Q: What does r2SCAN give for Zn6Ni5Mn (space group Immm)?
A: The mean atomic volume is 12 Å^3/atom.